DFT results

RbK2PdF6 (P21/c, monoclinic) was studied in r2SCAN, where its occupation n_4p per Rb atom equals 6.0, its mean energy of the filled rubidium 4p states measured from the valence band edge equals -9.42 eV, its occupation n_3p per K atom equals 6.0, its mean energy of the filled potassium 3p states measured from the valence band edge equals -12.05 eV, its occupation n_4d per Pd atom equals 7.9 and its mean energy of the filled palladium 4d states measured from the valence band edge equals -3.12 eV. Hf4Ru3Ir (I4/mmm, tetragonal) was studied in r2SCAN, where its occupation n_5d per Hf atom equals 2.9, its occupied Hf 5d band centre relative to E_F equals -3.52 eV, its occupation n_4d per Ru atom equals 7.4, its occupied Ru 4d band centre relative to E_F equals -3.17 eV, its occupation n_5d per Ir atom equals 7.9 and its occupied Ir 5d band centre relative to E_F equals -4.05 eV. BaCa2MnCl8 (P2/m, monoclinic) was studied in r2SCAN+U+rVV10, where its occupation n_5p per Ba atom equals 6.0, its mean energy of the filled barium 5p states measured from the valence band edge equals -10.99 eV, its occupation n_3d per Mn atom equals 5.2, its mean energy of the filled manganese 3d states measured from the valence band edge equals -2.59 eV, its occupation n_3p per Cl atom equals 5.8 and its mean energy of the filled chlorine 3p states measured from the valence band edge equals -1.86 eV. Rb4SrNp3O12 (Im-3m, cubic) was studied in r2SCAN+U, where its occupation n_2p per O atom equals 4.7 and its mean energy of the filled oxygen 2p states measured from the valence band edge equals -1.91 eV. Within r2SCAN, NbGaAl2 (I-4m2, tetragonal) is found to have an occupation n_3p per Al atom of 1.9 and an occupied Al 3p band centre relative to E_F of -4.27 eV. Within r2SCAN+rVV10, C5H12F5N2P (Cc, monoclinic) is found to have an occupation n_2p per N atom of 3.1, a mean energy of the filled nitrogen 2p states measured from the valence band edge of -4.76 eV, an occupation n_2p per F atom of 5.6 and a mean energy of the filled fluorine 2p states measured from the valence band edge of -4.96 eV. PaTiI6 (P-31m, trigonal) was studied in r2SCAN+U+rVV10, where its occupation n_6d per Pa atom equals 2.5, its occupation n_5f per Pa atom equals 1.9, its mean energy of the filled protactinium 5f states measured from the valence band edge equals -1.02 eV, its occupation n_3d per Ti atom equals 2.7, its mean energy of the filled titanium 3d states measured from the valence band edge equals -1.75 eV and its occupation n_5p per I atom equals 5.2. MnPd2Zn (I4/mmm, tetragonal) was studied in r2SCAN, where its occupation n_3d per Mn atom equals 5.5, its occupied Mn 3d band centre relative to E_F equals -3.55 eV, its occupation n_4d per Pd atom equals 9.5, its occupied Pd 4d band centre relative to E_F equals -3.58 eV, its occupation n_3d per Zn atom equals 10 and its occupied Zn 3d band centre relative to E_F equals -7.58 eV. LuNi4Cd (F-43m, cubic) was studied in r2SCAN, where its occupation n_5d per Lu atom equals 2.7, its occupied Lu 5d band centre relative to E_F equals -2.75 eV, its occupation n_4f per Lu atom equals 14, its occupied Lu 4f band centre relative to E_F equals -4.34 eV, its occupation n_3d per Ni atom equals 8.9 and its occupied Ni 3d band centre relative to E_F equals -1.78 eV. Within r2SCAN+U+rVV10, Tl2Cu3(AsF6)F6 (R-3m, rhombohedral) is found to have an occupation n_4s per As atom of 0.6, an occupied As 4s band centre relative to E_F of -13.99 eV, an occupation n_4p per As atom of 0.9, an occupied As 4p band centre relative to E_F of -10.22 eV, an occupation n_2p per F atom of 5.5 and an occupied F 2p band centre relative to E_F of -6.60 eV. Sr2IrGa3 (P63/mmc, hexagonal) was studied in r2SCAN, where its occupation n_5d per Ir atom equals 8.2, its occupied Ir 5d band centre relative to E_F equals -2.37 eV, its occupation n_4s per Ga atom equals 1.3, its occupied Ga 4s band centre relative to E_F equals -6.16 eV, its occupation n_4p per Ga atom equals 2.5 and its occupied Ga 4p band centre relative to E_F equals -2.58 eV. Within r2SCAN, V4SiC2 (Cmcm, orthorhombic) is found to have an occupation n_3d per V atom of 3.9, an occupied V 3d band centre relative to E_F of -2.74 eV, an occupation n_3p per Si atom of 3.0, an occupied Si 3p band centre relative to E_F of -3.91 eV, an occupation n_2p per C atom of 3.3 and an occupied C 2p band centre relative to E_F of -4.51 eV. TlUO3F (P21/m) was studied in r2SCAN, where its occupation n_5f per U atom equals 2.5, its mean energy of the filled uranium 5f states measured from the valence band edge equals -1.99 eV, its occupation n_2p per O atom equals 4.4, its mean energy of the filled oxygen 2p states measured from the valence band edge equals -2.43 eV, its occupation n_2p per F atom equals 5.5 and its mean energy of the filled fluorine 2p states measured from the valence band edge equals -3.60 eV. Within r2SCAN, half-Heusler ScNiSb (F-43m) is found to have an occupation n_5p per Sb atom of 3.9 and a mean energy of the filled antimony 5p states measured from the valence band edge of -3.61 eV. La5PdGe2 (Pbam, orthorhombic) was studied in r2SCAN, where its occupation n_5d per La atom equals 2.1, its occupied La 5d band centre relative to E_F equals -1.58 eV, its occupation n_4f per La atom equals 0.1, its occupied La 4f band centre relative to E_F equals -1.40 eV, its occupation n_4d per Pd atom equals 9.1 and its occupied Pd 4d band centre relative to E_F equals -3.78 eV. Within r2SCAN, ScTaNi2Sn2 (Pmn21, orthorhombic) is found to have an occupation n_5s per Sn atom of 1.4, a mean energy of the filled tin 5s states measured from the valence band edge of -7.88 eV, an occupation n_5p per Sn atom of 3.2 and a mean energy of the filled tin 5p states measured from the valence band edge of -2.79 eV.